DFT results

formula  symmetry  case  theory  remark  eQV_zz/h at the ⁷⁵As nucleus [MHz]  ηQ  spin-up minus spin-down electron count in the atom's Voronoi cell [electrons]  l = 0 projected spin population in the atom's PAW sphere [electrons]  p-orbital spin population in the atom's PAW sphere [electrons]  Nd↑ − Nd↓ in the atom's PAW sphere [electrons]
zinc-blende GaAs  F-43m  Sn on As's site, charge 0, spin 1/2, about C1 symmetry, nucleus: As with 4 Ga at 2.45 to 2.47 Å, 4.05 Å from the atom with the most spin  HSE06 hybrid DFT  probably depends on the cell's size; sensitive to the k-mesh  18.1  0.54  0.054  0.001  0.031  0.001